Relaxed structures from a DFT study of these cases:
- Si(NCO)4 adsorbed on methylated amorphous SiO2 (a model of SiOCH), with 2.8 Si-CH3 and 1.4 OH per nm²
- the reaction O-H* + Si(NCO)4 → O-Si(NCO)3* + HNCO on methylated amorphous SiO2 (a model of SiOCH), with 2.8 Si-CH3 and 1.4 OH per nm²
- the reaction Si(NCO)4 → SiC4N4O4(CH3)* (in which the surface's Si-C bond parts, with what it took from the surface in brackets) on methylated amorphous SiO2 (a model of SiOCH), with 2.8 Si-CH3 and 1.4 OH per nm²

They can include metastable forms and reference structures, such as a clean host or a free molecule. Learned potentials proposed many of the starting structures, and made any amorphous part.

A slab (C8H20N4O60Si30), relaxed in r2SCAN+rVV10 with the first 34 atoms held:
122
Lattice="12.0481 0 0 -0.1842 12.0409 0 0 0 32.5" pbc="T T F"
H 6.495 8.504 6
H 1.397 2.37 6.221
H 5.891 4.253 6.189
H 11.44 11.547 6.236
O 0.269 11.59 6.618
O 0.771 2.226 6.933
O 8.161 3.645 7.092
H 10.634 4.226 7.212
Si 6.606 3.958 7.436
Si 6.571 8.685 7.449
Si 0.771 0.764 7.654
O 7.192 10.182 7.744
H 2.94 4.14 7.884
Si 9.444 3.98 8.027
O 5.941 2.668 8.148
O 7.549 7.546 8.092
O 5.076 8.57 8.086
O 2.237 0.405 8.21
O 6.488 5.182 8.481
O 9.145 0.083 8.704
O 11.695 0.874 8.784
O 9.067 5.368 8.81
O 3.884 10.753 8.875
O 9.703 2.679 8.951
Si 7.654 6.183 8.968
Si 7.948 10.878 9
Si 3.326 0.06 9.346
Si 10.2 1.178 9.301
Si 4.285 9.267 9.312
O 8.806 9.659 9.647
O 2.968 8.441 9.835
O 6.863 11.426 10.101
O 5.329 9.28 10.562
O 2.308 11.819 10.685
Si 3.019 4.3 9.329
O 3.029 5.895 9.461
O 4.474 1.162 9.662
Si 5.365 2.514 9.668
O 4.382 3.742 9.99
O 1.8 3.604 10.145
O 7.307 6.465 10.515
Si 2.854 7.021 10.575
O 6.54 2.63 10.798
O 10.322 1.079 10.903
Si 9.194 9.488 11.219
O 1.405 6.777 11.266
O 11.73 3.243 11.536
O 10.665 10.043 11.511
O 4.132 7.037 11.587
Si 1.3 3.31 11.658
O 9.019 7.973 11.72
Si 7.086 11.477 11.715
O 9.045 3.162 11.85
Si 10.463 2.328 11.922
Si 4.975 8.4 11.921
Si 7.582 2.424 12.022
Si 7.679 7.088 11.951
Si 2.002 0.291 12.131
O 7.933 0.856 12.058
O 8.162 10.355 12.101
O 1.977 1.927 12.208
O 0.308 11.843 12.335
O 6.414 7.96 12.518
O 1.671 4.567 12.642
Si 1.146 6.116 12.73
O 5.852 11.297 12.745
Si 11.431 10.62 12.809
O 4.003 9.254 12.885
O 8.016 5.954 13.023
O 11.682 6.128 13.32
O 0.272 9.372 13.315
O 2.726 11.602 13.256
O 10.735 1.821 13.42
O 7.086 2.787 13.52
H 9.215 3.879 13.729
O 1.924 7.164 13.714
O 4.271 3.548 13.878
O 10.426 11.266 13.928
Si 3.352 10.276 13.964
Si 1.132 8.46 14.347
Si 5.943 11.29 14.411
Si 10.276 0.717 14.51
C 3.614 2.933 14.614
O 9.176 4.264 14.615
Si 8.501 5.757 14.567
H 8.253 10.405 14.709
O 8.722 1.013 14.824
H 7.01 9.164 14.766
O 6.162 0.788 14.911
Si 7.346 1.901 14.892
Si 11.302 6.453 14.911
O 2.282 9.46 14.879
O 9.713 6.783 14.96
O 4.51 10.756 14.961
C 7.251 10.186 15.067
N 2.887 2.313 15.345
H 6.223 5.437 15.388
O 0.067 7.811 15.372
H 11.503 4.11 15.623
H 6.791 7.087 15.644
C 7.081 6.036 15.697
O 11.125 0.906 15.882
H 0.907 5.054 16.022
C 11.862 5.071 15.991
H 7.241 10.235 16.158
N 1.8 11.997 16.433
C 7.237 2.797 16.489
H 10.695 1.424 16.569
H 6.3 3.347 16.588
H 8.066 3.478 16.653
H 7.317 5.811 16.737
C 0.973 11.18 16.744
Si 2.661 1.457 16.776
H 11.503 5.209 17.013
O 0.204 10.347 16.998
H 7.258 2.036 17.274
N 4.125 1.26 17.604
C 5.038 0.488 17.741
N 1.633 2.363 17.791
O 5.769 11.836 17.935
C 0.464 2.492 18.031
O 11.388 2.651 18.309

A slab (C8H20N4O60Si30), relaxed in r2SCAN+rVV10 with the first 34 atoms held:
122
Lattice="12.0481 0 0 -0.1842 12.0409 0 0 0 32.5" pbc="T T F"
H 6.495 8.504 6
H 1.397 2.37 6.221
H 5.891 4.253 6.189
H 11.44 11.547 6.236
O 0.269 11.59 6.618
O 0.771 2.226 6.933
O 8.161 3.645 7.092
H 10.634 4.226 7.212
Si 6.606 3.958 7.436
Si 6.571 8.685 7.449
Si 0.771 0.764 7.654
O 7.192 10.182 7.744
H 2.94 4.14 7.884
Si 9.444 3.98 8.027
O 5.941 2.668 8.148
O 7.549 7.546 8.092
O 5.076 8.57 8.086
O 2.237 0.405 8.21
O 6.488 5.182 8.481
O 9.145 0.083 8.704
O 11.695 0.874 8.784
O 9.067 5.368 8.81
O 3.884 10.753 8.875
O 9.703 2.679 8.951
Si 7.654 6.183 8.968
Si 7.948 10.878 9
Si 3.326 0.06 9.346
Si 10.2 1.178 9.301
Si 4.285 9.267 9.312
O 8.806 9.659 9.647
O 2.968 8.441 9.835
O 6.863 11.426 10.101
O 5.329 9.28 10.562
O 2.308 11.819 10.685
Si 2.998 4.284 9.33
O 2.929 5.873 9.515
O 4.47 1.169 9.663
Si 5.364 2.521 9.671
O 4.377 3.754 9.986
O 1.79 3.518 10.103
O 7.304 6.46 10.516
Si 2.817 7.036 10.601
O 6.534 2.639 10.812
O 10.342 1.089 10.902
Si 9.208 9.484 11.213
O 1.376 6.848 11.343
O 10.69 10.012 11.496
Si 1.318 3.296 11.637
O 11.741 3.268 11.588
O 4.119 7.035 11.584
O 9.015 7.969 11.715
Si 7.095 11.47 11.714
Si 10.472 2.325 11.938
O 9.053 3.158 11.857
Si 7.67 7.095 11.949
Si 4.962 8.402 11.918
Si 7.587 2.421 12.033
Si 2.014 0.28 12.141
O 7.932 0.854 12.059
O 8.186 10.36 12.093
O 1.965 1.917 12.222
O 0.336 11.792 12.364
O 1.78 4.59 12.54
O 6.402 7.96 12.514
O 5.866 11.261 12.738
Si 1.218 6.107 12.789
Si 11.433 10.581 12.816
O 3.973 9.251 12.867
O 8.005 5.97 13.035
O 0.243 9.307 13.333
O 2.768 11.627 13.261
O 10.746 1.79 13.42
O 7.108 2.785 13.539
O 11.818 5.964 13.542
H 9.203 3.892 13.756
O 1.98 7.173 13.764
O 10.395 11.225 13.896
Si 3.375 10.291 13.963
H 0.159 3.592 14.231
Si 1.17 8.475 14.371
Si 5.981 11.25 14.407
Si 10.325 0.678 14.531
O 9.274 4.341 14.609
Si 8.544 5.808 14.562
H 7.074 9.127 14.7
H 8.297 10.391 14.719
O 6.223 0.741 14.897
O 8.78 1.027 14.857
Si 7.378 1.871 14.909
O 9.75 6.879 14.893
O 2.277 9.518 14.884
Si 11.315 6.498 15.02
C 7.291 10.141 15.043
O 4.554 10.708 14.952
H 1.582 4.22 15.066
C 0.719 3.561 15.162
H 1.05 2.543 15.348
O 0.14 7.812 15.437
H 6.305 5.506 15.507
H 6.909 7.15 15.741
O 11.265 0.75 15.829
C 7.187 6.094 15.762
H 7.264 10.146 16.134
C 11.894 4.017 16.278
N 11.491 5.341 16.33
H 11.284 1.527 16.413
C 7.209 2.806 16.47
H 6.244 3.309 16.531
H 8.002 3.535 16.608
H 7.485 5.85 16.783
O 11.573 3.254 17.19
H 7.255 2.081 17.286
C 9.696 8.254 17.837
O 8.942 9.138 17.782
Si 10.921 5.744 17.948
N 10.519 7.382 17.898
N 9.519 4.913 18.435
C 9.297 3.817 18.899
N 0.13 5.557 19.061
O 9.004 2.789 19.349
C 1.133 4.945 19.321
O 2.114 4.399 19.624

A slab (C8H20N4O60Si30), relaxed in r2SCAN+rVV10 with the first 34 atoms held:
122
Lattice="12.0481 0 0 -0.1842 12.0409 0 0 0 32.5" pbc="T T F"
H 6.495 8.504 6
H 1.397 2.37 6.221
H 5.891 4.253 6.189
H 11.44 11.547 6.236
O 0.269 11.59 6.618
O 0.771 2.226 6.933
O 8.161 3.645 7.092
H 10.634 4.226 7.212
Si 6.606 3.958 7.436
Si 6.571 8.685 7.449
Si 0.771 0.764 7.654
O 7.192 10.182 7.744
H 2.94 4.14 7.884
Si 9.444 3.98 8.027
O 5.941 2.668 8.148
O 7.549 7.546 8.092
O 5.076 8.57 8.086
O 2.237 0.405 8.21
O 6.488 5.182 8.481
O 9.145 0.083 8.704
O 11.695 0.874 8.784
O 9.067 5.368 8.81
O 3.884 10.753 8.875
O 9.703 2.679 8.951
Si 7.654 6.183 8.968
Si 7.948 10.878 9
Si 3.326 0.06 9.346
Si 10.2 1.178 9.301
Si 4.285 9.267 9.312
O 8.806 9.659 9.647
O 2.968 8.441 9.835
O 6.863 11.426 10.101
O 5.329 9.28 10.562
O 2.308 11.819 10.685
Si 3.019 4.3 9.33
O 3.024 5.895 9.468
O 4.474 1.163 9.663
Si 5.368 2.514 9.671
O 4.384 3.743 9.99
O 1.802 3.606 10.15
O 7.307 6.465 10.515
Si 2.853 7.023 10.58
O 6.538 2.629 10.81
O 10.325 1.079 10.902
Si 9.197 9.484 11.215
O 1.409 6.784 11.284
O 11.728 3.247 11.54
O 10.673 10.034 11.486
O 4.133 7.039 11.589
Si 1.297 3.315 11.663
O 9.022 7.97 11.719
Si 7.089 11.475 11.716
Si 10.466 2.324 11.927
O 9.048 3.157 11.854
Si 4.978 8.4 11.92
Si 7.586 2.419 12.033
Si 7.681 7.088 11.951
Si 1.999 0.296 12.126
O 7.936 0.852 12.059
O 8.167 10.353 12.099
O 1.971 1.929 12.21
O 0.306 11.844 12.327
O 6.417 7.962 12.517
O 1.673 4.569 12.65
Si 1.152 6.118 12.747
Si 11.438 10.608 12.784
O 5.859 11.292 12.751
O 4.008 9.256 12.886
O 8.015 5.957 13.027
O 11.69 6.14 13.345
O 0.301 9.366 13.27
O 2.727 11.612 13.252
O 10.748 1.807 13.418
O 7.107 2.774 13.54
H 9.227 3.889 13.735
O 1.934 7.163 13.735
O 10.428 11.233 13.907
O 4.188 3.24 13.995
Si 3.357 10.286 13.954
Si 1.14 8.472 14.333
Si 5.954 11.282 14.417
Si 10.312 0.694 14.513
O 9.198 4.283 14.617
Si 8.507 5.766 14.571
C 3.508 2.627 14.711
H 7.009 9.139 14.741
H 8.25 10.383 14.714
O 8.763 0.999 14.835
O 6.201 0.772 14.93
Si 7.388 1.884 14.912
Si 11.298 6.488 14.929
O 2.278 9.485 14.874
O 9.707 6.81 14.959
O 4.505 10.772 14.962
C 7.247 10.154 15.063
N 2.756 1.999 15.413
H 6.24 5.416 15.405
O 0.054 7.868 15.365
H 11.465 4.172 15.742
C 7.089 6.031 15.706
H 6.781 7.077 15.652
O 11.146 0.894 15.882
H 11.949 0.374 16.014
H 0.903 5.099 16.048
C 11.858 5.141 16.048
H 7.232 10.186 16.154
C 7.271 2.782 16.505
H 6.336 3.338 16.592
H 8.105 3.455 16.675
H 7.336 5.811 16.745
N 1.513 11.866 16.704
Si 2.546 1.295 16.927
H 11.536 5.337 17.073
H 7.285 2.02 17.288
C 1.471 10.794 17.271
N 4.02 1.016 17.704
C 5.008 0.332 17.77
O 1.379 9.755 17.776
N 1.633 2.316 17.91
O 5.799 11.753 17.904
C 0.537 2.656 18.274
O 11.564 3.031 18.683

A slab (C8H20N4O60Si30), relaxed in r2SCAN+rVV10 with the first 34 atoms held:
122
Lattice="12.0481 0 0 -0.1842 12.0409 0 0 0 32.5" pbc="T T F"
H 6.495 8.504 6
H 1.397 2.37 6.221
H 5.891 4.253 6.189
H 11.44 11.547 6.236
O 0.269 11.59 6.618
O 0.771 2.226 6.933
O 8.161 3.645 7.092
H 10.634 4.226 7.212
Si 6.606 3.958 7.436
Si 6.571 8.685 7.449
Si 0.771 0.764 7.654
O 7.192 10.182 7.744
H 2.94 4.14 7.884
Si 9.444 3.98 8.027
O 5.941 2.668 8.148
O 7.549 7.546 8.092
O 5.076 8.57 8.086
O 2.237 0.405 8.21
O 6.488 5.182 8.481
O 9.145 0.083 8.704
O 11.695 0.874 8.784
O 9.067 5.368 8.81
O 3.884 10.753 8.875
O 9.703 2.679 8.951
Si 7.654 6.183 8.968
Si 7.948 10.878 9
Si 3.326 0.06 9.346
Si 10.2 1.178 9.301
Si 4.285 9.267 9.312
O 8.806 9.659 9.647
O 2.968 8.441 9.835
O 6.863 11.426 10.101
O 5.329 9.28 10.562
O 2.308 11.819 10.685
Si 3.01 4.295 9.33
O 3.003 5.891 9.46
O 4.471 1.164 9.661
Si 5.361 2.517 9.665
O 4.379 3.746 9.989
O 1.8 3.589 10.15
O 7.315 6.458 10.519
Si 2.85 7.02 10.574
O 6.539 2.631 10.791
O 10.321 1.092 10.906
Si 9.195 9.491 11.221
O 1.406 6.792 11.281
O 11.726 3.26 11.548
O 10.661 10.052 11.536
O 4.141 7.022 11.57
Si 1.3 3.311 11.669
O 9.022 7.974 11.718
Si 7.081 11.473 11.715
Si 10.458 2.341 11.927
O 9.03 3.161 11.872
Si 4.977 8.388 11.912
Si 7.565 2.421 12.028
Si 7.686 7.086 11.954
Si 2.003 0.287 12.131
O 7.921 0.854 12.065
O 8.161 10.355 12.101
O 1.961 1.921 12.218
O 0.314 11.83 12.358
O 6.415 7.954 12.514
O 1.69 4.574 12.637
Si 1.158 6.12 12.743
O 5.847 11.274 12.739
Si 11.421 10.626 12.841
O 3.989 9.229 12.87
O 8.024 5.963 13.039
O 2.749 11.591 13.233
O 11.698 6.119 13.344
O 10.741 1.834 13.424
O 0.237 9.368 13.367
O 7.022 2.784 13.511
O 1.926 7.176 13.727
H 9.188 3.879 13.762
Si 3.36 10.262 13.946
O 10.42 11.288 13.961
Si 1.132 8.463 14.375
Si 5.951 11.259 14.405
Si 10.259 0.747 14.519
O 9.129 4.258 14.65
Si 8.495 5.77 14.59
H 7.066 9.145 14.682
O 8.709 1.067 14.817
H 8.272 10.421 14.764
O 6.169 0.747 14.912
Si 7.299 1.905 14.891
Si 11.314 6.434 14.934
O 2.288 9.471 14.885
O 4.52 10.715 14.949
O 9.729 6.773 14.975
C 7.26 10.153 15.053
O 3.324 2.352 15.196
H 6.213 5.511 15.437
O 0.085 7.791 15.411
C 2.779 1.419 15.628
H 11.513 4.085 15.597
C 7.091 6.089 15.727
H 6.824 7.147 15.68
O 11.087 0.94 15.907
N 2.19 0.443 16.012
C 11.857 5.036 16.003
H 0.901 5.02 16.059
H 7.203 10.13 16.143
H 10.755 1.649 16.468
C 7.12 2.807 16.476
H 6.189 3.374 16.497
H 7.948 3.473 16.699
H 7.335 5.861 16.765
O 10.061 9.873 16.921
C 11.179 10.192 16.907
N 0.302 10.468 16.864
H 11.474 5.138 17.02
H 7.057 2.05 17.262
Si 1.493 11.566 17.334
O 4.453 9.077 17.673
C 3.626 9.885 17.794
N 2.794 10.73 18.007
N 1.069 0.57 18.543
C 0.211 1.414 18.581
O 11.439 2.241 18.67

A slab (C8H20N4O60Si30), relaxed in r2SCAN+rVV10 with the first 34 atoms held:
122
Lattice="12.0481 0 0 -0.1842 12.0409 0 0 0 32.5" pbc="T T F"
H 6.495 8.504 6
H 1.397 2.37 6.221
H 5.891 4.253 6.189
H 11.44 11.547 6.236
O 0.269 11.59 6.618
O 0.771 2.226 6.933
O 8.161 3.645 7.092
H 10.634 4.226 7.212
Si 6.606 3.958 7.436
Si 6.571 8.685 7.449
Si 0.771 0.764 7.654
O 7.192 10.182 7.744
H 2.94 4.14 7.884
Si 9.444 3.98 8.027
O 5.941 2.668 8.148
O 7.549 7.546 8.092
O 5.076 8.57 8.086
O 2.237 0.405 8.21
O 6.488 5.182 8.481
O 9.145 0.083 8.704
O 11.695 0.874 8.784
O 9.067 5.368 8.81
O 3.884 10.753 8.875
O 9.703 2.679 8.951
Si 7.654 6.183 8.968
Si 7.948 10.878 9
Si 3.326 0.06 9.346
Si 10.2 1.178 9.301
Si 4.285 9.267 9.312
O 8.806 9.659 9.647
O 2.968 8.441 9.835
O 6.863 11.426 10.101
O 5.329 9.28 10.562
O 2.308 11.819 10.685
Si 3.004 4.293 9.334
O 2.955 5.885 9.51
O 4.473 1.168 9.666
Si 5.37 2.52 9.676
O 4.381 3.752 9.987
O 1.795 3.561 10.137
O 7.289 6.475 10.507
Si 2.828 7.036 10.607
O 6.539 2.647 10.822
O 10.348 1.089 10.902
Si 9.212 9.474 11.206
O 1.399 6.823 11.363
O 10.708 9.991 11.437
O 11.748 3.265 11.602
O 4.125 7.044 11.595
Si 1.323 3.309 11.667
O 9.011 7.962 11.718
Si 7.109 11.469 11.714
Si 10.488 2.315 11.949
O 9.07 3.152 11.876
Si 7.656 7.097 11.943
Si 4.964 8.414 11.923
O 7.945 0.855 12.038
Si 7.599 2.421 12.04
Si 2.018 0.297 12.134
O 8.206 10.363 12.09
O 1.986 1.929 12.224
O 0.328 11.828 12.323
O 6.405 7.981 12.519
O 1.765 4.578 12.612
Si 11.468 10.573 12.737
Si 1.221 6.105 12.82
O 5.893 11.264 12.757
O 3.973 9.268 12.867
O 7.953 5.943 13.009
O 0.355 9.333 13.195
O 2.762 11.643 13.262
O 10.776 1.762 13.427
O 11.806 6 13.541
O 7.134 2.759 13.558
H 9.275 3.933 13.737
O 1.982 7.173 13.796
O 10.413 11.16 13.833
Si 3.378 10.312 13.962
Si 1.183 8.513 14.32
Si 5.993 11.249 14.426
Si 10.336 0.61 14.479
Si 8.527 5.822 14.529
H -0.014 3.626 14.591
O 9.314 4.387 14.591
H 8.29 10.326 14.719
O 8.784 0.92 14.788
O 9.69 6.96 14.775
H 7.03 9.1 14.759
O 6.239 0.735 14.939
Si 7.427 1.833 14.913
O 2.276 9.544 14.884
Si 11.252 6.605 14.97
O 4.555 10.722 14.956
C 7.284 10.114 15.07
H 1.543 4.196 15.199
O 0.056 7.955 15.339
C 0.63 3.66 15.468
H 6.343 5.402 15.544
H 6.834 7.089 15.711
O 11.259 0.778 15.791
H 0.88 2.652 15.783
C 7.188 6.057 15.758
H 7.274 10.15 16.162
H 11.232 0.074 16.446
N 11.439 5.617 16.391
C 7.388 2.757 16.491
H 6.448 3.295 16.617
H 8.217 3.452 16.588
C -0.043 4.367 16.595
H 7.531 5.871 16.777
O 10.372 10.044 17.079
H 7.457 2.023 17.298
C 10.339 8.911 17.369
O 11.963 3.908 17.731
N 10.236 7.758 17.669
Si 10.901 6.211 17.962
N 9.594 5.33 18.591
C 9.393 4.228 19.047
N 0.117 6.467 19.059
O 9.109 3.196 19.496
C 1.078 5.914 19.535
O 2.023 5.458 20.033

A slab (C7H19N3O59Si30), relaxed in r2SCAN+rVV10 with the first 34 atoms held:
118
Lattice="12.0481 0 0 -0.1842 12.0409 0 0 0 32.5" pbc="T T F"
H 6.495 8.504 6
H 1.397 2.37 6.221
H 5.891 4.253 6.189
H 11.44 11.547 6.236
O 0.269 11.591 6.618
O 0.771 2.226 6.933
O 8.161 3.645 7.092
H 10.633 4.226 7.212
Si 6.606 3.958 7.436
Si 6.571 8.685 7.449
Si 0.771 0.764 7.654
O 7.192 10.182 7.744
H 2.94 4.14 7.884
Si 9.444 3.98 8.027
O 5.941 2.668 8.148
O 7.549 7.546 8.092
O 5.076 8.57 8.086
O 2.237 0.405 8.21
O 6.488 5.182 8.481
O 9.145 0.083 8.704
O 11.695 0.874 8.784
O 9.067 5.368 8.81
O 3.884 10.753 8.875
O 9.703 2.679 8.951
Si 7.654 6.183 8.968
Si 7.948 10.878 9.001
Si 3.326 0.06 9.347
Si 10.2 1.178 9.301
Si 4.285 9.267 9.312
O 8.806 9.659 9.647
O 2.968 8.441 9.835
O 6.863 11.426 10.101
O 5.329 9.28 10.562
O 2.308 11.819 10.685
Si 3.015 4.3 9.332
O 3.004 5.894 9.476
O 4.472 1.165 9.662
Si 5.367 2.515 9.67
O 4.386 3.748 9.988
O 1.805 3.596 10.152
O 7.303 6.464 10.516
Si 2.847 7.026 10.587
O 6.534 2.624 10.814
O 10.329 1.091 10.903
Si 9.207 9.473 11.208
O 1.41 6.799 11.308
O 11.729 3.272 11.542
O 10.695 10.007 11.455
O 4.136 7.034 11.585
Si 1.302 3.321 11.669
O 9.016 7.963 11.72
Si 7.1 11.464 11.715
Si 10.469 2.343 11.919
O 9.041 3.159 11.865
Si 4.966 8.406 11.919
Si 7.581 2.411 12.039
Si 7.667 7.091 11.954
Si 2.007 0.297 12.132
O 7.939 0.846 12.063
O 8.193 10.356 12.093
O 1.962 1.93 12.216
O 0.316 11.83 12.326
O 6.407 7.974 12.517
O 1.694 4.576 12.647
O 5.876 11.255 12.747
Si 1.165 6.123 12.772
Si 11.443 10.59 12.757
O 3.966 9.255 12.86
O 7.98 5.961 13.039
O 0.288 9.352 13.274
O 2.737 11.626 13.265
O 10.766 1.818 13.407
O 11.711 6.122 13.385
O 7.089 2.754 13.546
H 9.221 3.912 13.743
O 1.939 7.174 13.76
O 10.388 11.221 13.839
Si 3.356 10.286 13.956
Si 10.315 0.676 14.45
Si 1.14 8.486 14.351
Si 5.973 11.238 14.415
O 9.175 4.296 14.628
Si 8.497 5.786 14.579
H 7.066 9.104 14.722
H 8.284 10.371 14.744
O 8.791 0.999 14.845
O 6.239 0.721 14.926
Si 7.387 1.859 14.916
O 9.701 6.84 14.92
O 2.263 9.514 14.884
O 4.536 10.709 14.945
Si 11.288 6.504 14.954
C 7.276 10.118 15.063
O 0.052 7.883 15.385
H 6.246 5.462 15.488
H 6.828 7.111 15.736
O 11.261 0.822 15.756
H 11.401 4.206 15.816
C 7.118 6.058 15.757
C 11.788 5.177 16.124
H 0.83 5.125 16.18
H 7.234 10.127 16.156
C 7.259 2.757 16.507
H 6.341 3.342 16.561
H 8.107 3.404 16.709
H 7.406 5.819 16.782
Si 11.577 0.062 17.138
H 11.415 5.399 17.127
N 10.548 10.647 17.182
H 7.201 1.997 17.29
N 0.993 11.793 17.264
C 2.334 0.044 17.401
C 10.279 9.507 17.439
O 3.466 0.277 17.536
O 9.965 8.412 17.677
N 11.075 1.04 18.431
C 10.595 2.115 18.683
O 10.134 3.138 18.993

A slab (C7H19N3O59Si30), relaxed in r2SCAN+rVV10 with the first 34 atoms held:
118
Lattice="12.0481 0 0 -0.1842 12.0409 0 0 0 32.5" pbc="T T F"
H 6.495 8.504 6
H 1.397 2.37 6.221
H 5.891 4.253 6.189
H 11.44 11.547 6.236
O 0.269 11.59 6.618
O 0.771 2.226 6.933
O 8.161 3.645 7.092
H 10.634 4.226 7.212
Si 6.606 3.958 7.436
Si 6.571 8.685 7.449
Si 0.771 0.764 7.654
O 7.192 10.182 7.744
H 2.94 4.14 7.884
Si 9.444 3.98 8.027
O 5.941 2.668 8.148
O 7.549 7.546 8.092
O 5.076 8.57 8.086
O 2.237 0.405 8.21
O 6.488 5.182 8.481
O 9.145 0.083 8.704
O 11.695 0.874 8.784
O 9.067 5.368 8.81
O 3.884 10.753 8.875
O 9.703 2.679 8.951
Si 7.654 6.183 8.968
Si 7.948 10.878 9.001
Si 3.326 0.06 9.347
Si 10.2 1.178 9.301
Si 4.285 9.267 9.312
O 8.806 9.659 9.647
O 2.968 8.441 9.835
O 6.863 11.426 10.101
O 5.329 9.28 10.562
O 2.308 11.819 10.685
Si 3.019 4.303 9.329
O 3.021 5.897 9.465
O 4.472 1.164 9.662
Si 5.366 2.514 9.67
O 4.384 3.745 9.99
O 1.801 3.61 10.149
O 7.31 6.464 10.517
Si 2.853 7.023 10.581
O 6.535 2.624 10.811
O 10.327 1.089 10.903
Si 9.202 9.483 11.213
O 1.411 6.784 11.289
O 11.727 3.265 11.534
O 10.678 10.038 11.481
O 4.137 7.034 11.585
Si 1.299 3.321 11.663
O 9.023 7.97 11.719
Si 7.092 11.469 11.716
Si 10.464 2.343 11.917
O 9.037 3.16 11.861
Si 4.973 8.401 11.919
Si 7.577 2.413 12.037
Si 7.679 7.091 11.953
Si 2.007 0.298 12.131
O 7.938 0.848 12.063
O 8.176 10.353 12.097
O 1.97 1.933 12.203
O 0.316 11.839 12.343
O 6.414 7.965 12.516
O 1.68 4.571 12.653
O 5.864 11.273 12.746
Si 1.157 6.122 12.755
Si 11.434 10.609 12.786
O 3.985 9.253 12.869
O 8.01 5.964 13.036
O 0.271 9.359 13.29
O 2.742 11.623 13.257
O 10.756 1.828 13.409
O 11.697 6.132 13.358
O 7.081 2.761 13.54
H 9.208 3.893 13.743
O 1.931 7.174 13.739
O 10.404 11.249 13.887
Si 3.358 10.284 13.953
Si 1.135 8.479 14.347
Si 5.963 11.251 14.414
Si 10.305 0.708 14.48
O 9.174 4.28 14.627
Si 8.5 5.772 14.581
H 7.047 9.113 14.711
H 8.269 10.376 14.726
O 8.775 1.017 14.849
O 6.227 0.73 14.934
Si 7.371 1.875 14.917
O 3.659 2.94 14.916
Si 11.3 6.487 14.939
O 2.268 9.5 14.872
O 9.71 6.809 14.962
O 4.523 10.729 14.952
C 7.264 10.126 15.053
C 2.679 2.38 15.2
N 1.646 1.813 15.438
H 6.229 5.453 15.428
O 0.061 7.859 15.385
H 11.43 4.174 15.74
C 7.093 6.048 15.725
H 6.803 7.1 15.69
O 11.195 0.895 15.814
H 0.883 5.07 16.069
C 11.839 5.132 16.061
H 7.232 10.133 16.145
Si 0.581 1.056 16.512
C 7.226 2.779 16.502
H 6.305 3.361 16.538
H 8.072 3.428 16.709
H 7.345 5.81 16.759
N 0.986 11.576 16.916
H 11.512 5.33 17.084
H 7.166 2.023 17.288
C 1.646 10.757 17.493
N 0.42 1.99 17.916
O 2.257 9.928 18.033
C 11.762 2.752 18.522
O 11.126 3.491 19.158

A slab (C8H20N4O60Si30), relaxed in r2SCAN+rVV10 with the first 34 atoms held:
122
Lattice="12.0481 0 0 -0.1842 12.0409 0 0 0 32.5" pbc="T T F"
H 6.495 8.504 6
H 1.397 2.37 6.221
H 5.891 4.253 6.189
H 11.44 11.547 6.236
O 0.269 11.59 6.618
O 0.771 2.226 6.933
O 8.161 3.645 7.092
H 10.634 4.226 7.212
Si 6.606 3.958 7.436
Si 6.571 8.685 7.449
Si 0.771 0.764 7.654
O 7.192 10.182 7.744
H 2.94 4.14 7.884
Si 9.444 3.98 8.027
O 5.941 2.668 8.148
O 7.549 7.546 8.092
O 5.076 8.57 8.086
O 2.237 0.405 8.21
O 6.488 5.182 8.481
O 9.145 0.083 8.704
O 11.695 0.874 8.784
O 9.067 5.368 8.81
O 3.884 10.753 8.875
O 9.703 2.679 8.951
Si 7.654 6.183 8.968
Si 7.948 10.878 9
Si 3.326 0.06 9.346
Si 10.2 1.178 9.301
Si 4.285 9.267 9.312
O 8.806 9.659 9.647
O 2.968 8.441 9.835
O 6.863 11.426 10.101
O 5.329 9.28 10.562
O 2.308 11.819 10.685
Si 3.018 4.3 9.329
O 3.025 5.895 9.463
O 4.473 1.163 9.662
Si 5.365 2.515 9.669
O 4.383 3.744 9.988
O 1.801 3.602 10.146
O 7.306 6.463 10.515
Si 2.852 7.022 10.576
O 6.538 2.63 10.802
O 10.323 1.08 10.903
Si 9.192 9.486 11.219
O 1.404 6.78 11.269
O 11.725 3.251 11.532
O 10.663 10.037 11.513
O 4.13 7.038 11.588
Si 1.294 3.312 11.657
O 9.015 7.971 11.72
Si 7.086 11.478 11.715
O 9.044 3.163 11.846
Si 10.462 2.332 11.919
Si 4.973 8.401 11.921
Si 7.582 2.424 12.025
Si 7.676 7.087 11.951
Si 1.997 0.289 12.129
O 7.933 0.856 12.061
O 8.16 10.354 12.101
O 1.956 1.923 12.208
O 0.306 11.833 12.332
O 6.411 7.959 12.519
O 1.669 4.568 12.642
Si 1.146 6.118 12.733
O 5.852 11.297 12.744
Si 11.43 10.613 12.811
O 4.001 9.258 12.882
O 8.014 5.954 13.026
O 11.682 6.132 13.325
O 0.27 9.366 13.317
O 2.727 11.609 13.256
O 10.736 1.823 13.416
O 7.101 2.788 13.528
O 4.269 3.288 13.612
H 9.215 3.879 13.737
O 1.926 7.163 13.718
O 10.428 11.265 13.929
Si 3.352 10.28 13.962
Si 1.134 8.459 14.351
Si 5.947 11.287 14.409
Si 10.286 0.718 14.51
C 3.655 2.814 14.478
O 9.184 4.271 14.62
Si 8.504 5.761 14.569
H 7.028 9.161 14.725
H 8.258 10.416 14.732
O 8.734 1.012 14.833
O 6.174 0.784 14.912
Si 7.356 1.897 14.898
Si 11.302 6.457 14.915
O 2.283 9.464 14.877
O 9.713 6.791 14.96
O 4.512 10.758 14.959
C 7.251 10.176 15.061
N 2.972 2.361 15.356
H 6.236 5.421 15.411
O 0.07 7.812 15.379
H 11.522 4.111 15.609
H 6.778 7.084 15.632
C 7.086 6.039 15.702
O 11.145 0.909 15.874
C 11.858 5.073 15.995
H 0.902 5.072 16.053
H 7.216 10.195 16.152
N 1.836 12.032 16.394
C 7.238 2.794 16.494
H 10.727 1.436 16.562
H 6.286 3.315 16.601
H 8.048 3.5 16.649
H 7.332 5.837 16.745
C 1.015 11.213 16.721
Si 2.713 1.48 16.762
H 11.472 5.194 17.01
O 0.252 10.38 16.988
H 7.289 2.036 17.279
N 4.16 1.251 17.612
C 5.072 0.476 17.743
N 1.682 2.387 17.771
O 5.8 11.82 17.933
C 0.513 2.503 18.019
O 11.437 2.65 18.304
